Relaxed structures from a DFT study of Ge on Al's site next to S on N's site in AlN (P63mc)

They can include metastable forms, forms that only their symmetry keeps from distorting, and reference structures, such as a clean host or a free molecule. Many lattices were held, and may come from another functional. Learned potentials proposed many of the starting structures, and made any amorphous part.

A supercell with the defect (79 Al, 1 Ge, 79 N and 1 S atoms, charge +1, net moment 1 μB), relaxed in HSE06:
160
Lattice="-12.4285 0 0 6.2142 -5.3817 9.9579 -1.5536 13.4542 0" pbc="T T T"
Al -9.321 1.789 0.002
Al -10.878 4.479 0.005
Al -7.769 4.488 0.002
Al -12.426 7.175 0.002
Al -9.323 7.176 0.008
Al -6.22 7.184 0
Al -3.11 7.18 0.001
Al -10.876 9.866 0.006
Al -7.775 9.868 0.005
Al -1.552 9.861 0.002
N -6.293 1.871 1.827
N -6.191 12.448 1.827
N -10.876 -0.901 1.905
N -7.799 -0.912 1.878
N -1.518 -0.945 1.893
S -3.23 1.724 1.898
N -9.318 1.792 1.901
N 0.025 1.784 1.899
N -10.88 4.475 1.904
N -7.775 4.498 1.902
N -4.684 4.544 1.898
N -1.546 4.511 1.901
N -9.328 7.174 1.906
N -6.231 7.196 1.897
N -3.108 7.177 1.903
N 0.011 7.178 1.903
N -1.544 9.843 1.903
N -10.877 9.862 1.907
N -7.784 9.862 1.905
N -4.655 9.857 1.899
Al -10.843 0.895 2.489
Al -7.792 0.875 2.502
Al -9.321 3.587 2.489
Al -6.224 3.631 2.495
Al -0.001 3.585 2.497
Al -10.873 6.269 2.486
Al -7.774 6.289 2.488
Al -4.686 6.331 2.491
Al -1.538 6.311 2.486
Al -9.329 8.963 2.494
Al -6.224 8.983 2.486
Al -3.106 8.965 2.488
Al 0.01 8.962 2.493
Al -10.882 11.649 2.489
Al -7.806 11.646 2.499
Al -4.631 11.633 2.493
Al -1.526 11.618 2.488
Al -1.345 0.759 2.587
Al -3.123 3.84 2.589
Ge -5.141 0.62 2.681
N -9.318 -1.792 4.397
N -6.21 -1.808 4.405
N -3.111 -1.787 4.392
N -0.003 -1.794 4.385
N -7.778 0.912 4.409
N -1.526 0.884 4.434
N 1.553 0.902 4.387
N -9.322 3.588 4.39
N -6.211 3.583 4.394
N -3.107 3.621 4.434
N -0.006 3.585 4.395
N -7.764 6.276 4.386
N -4.666 6.282 4.39
N -1.557 6.28 4.384
N 1.552 6.271 4.383
N -9.325 8.965 4.4
N -6.214 8.969 4.385
N -3.112 8.97 4.385
N 0.002 8.97 4.4
N -4.661 0.896 4.51
Al -7.758 -0.89 4.977
Al -4.662 -0.939 5.048
Al -1.554 -0.917 5.012
Al 1.551 -0.891 4.968
Al -9.33 1.802 4.991
Al -6.25 1.816 5.048
Al -3.078 1.813 5.001
Al 0.021 1.803 5.012
Al -7.772 4.487 4.98
Al -4.679 4.5 5.014
Al -1.536 4.501 5.008
Al 1.555 4.482 4.976
Al -9.322 7.163 4.963
Al -6.219 7.179 4.98
Al -3.111 7.177 4.976
Al 0.003 7.167 4.964
Al -7.765 9.855 4.977
Al -4.664 9.861 4.977
Al -1.562 9.865 4.965
Al 1.556 9.867 4.982
N -6.203 -3.587 6.872
N -3.112 -3.586 6.875
N -0.018 -3.58 6.858
N 3.107 -3.587 6.909
N -7.756 -0.887 6.873
N -4.66 -0.906 6.92
N -1.561 -0.898 6.895
N 1.543 -0.883 6.861
N -6.218 1.8 6.919
N -3.103 1.797 6.89
N 0 1.799 6.898
N 3.105 1.795 6.888
N -7.766 4.479 6.88
N -4.667 4.485 6.897
N -1.553 4.482 6.892
N 1.553 4.476 6.874
N -9.316 7.158 6.858
N -6.216 7.176 6.878
N -3.112 7.173 6.872
N -0.003 7.155 6.857
Al 3.105 -1.753 7.417
Al 1.559 6.269 7.447
Al -9.29 8.944 7.416
Al -0.038 8.947 7.395
Al -6.221 -1.801 7.481
Al -3.104 -1.804 7.493
Al 0 -1.787 7.456
Al -7.774 0.901 7.484
Al -4.657 0.898 7.486
Al -1.553 0.899 7.482
Al 1.552 0.905 7.476
Al -6.218 3.596 7.493
Al -3.109 3.591 7.482
Al 0.002 3.593 7.482
Al 3.107 3.589 7.472
Al -7.764 6.272 7.465
Al -4.665 6.281 7.471
Al -1.563 6.274 7.462
Al -6.211 8.966 7.47
Al -3.119 8.966 7.453
N -1.564 -4.489 9.349
N 1.51 -4.509 9.284
N 4.682 -4.505 9.314
N 3.1 -1.763 9.316
N 1.564 6.276 9.345
N -4.661 -4.488 9.37
N -6.225 -1.801 9.381
N -3.106 -1.799 9.384
N 0.003 -1.78 9.351
N -4.66 0.893 9.38
N -1.556 0.9 9.376
N 1.55 0.907 9.371
N 4.658 0.898 9.38
N -6.214 3.587 9.383
N -3.111 3.586 9.377
N -0.003 3.597 9.377
N 3.107 3.59 9.371
N -7.763 6.272 9.366
N -4.668 6.274 9.364
N -1.565 6.274 9.355
Al 3.091 -3.596 9.589
Al -6.214 -3.597 9.949
Al -0.015 -3.578 9.892
Al 1.548 -0.883 9.947
Al -3.118 7.172 9.942
Al 0.001 7.158 9.891
Al 3.113 7.164 9.94
Al 4.655 -0.895 9.953
Al 1.555 4.485 9.955
Al -6.214 7.171 9.956
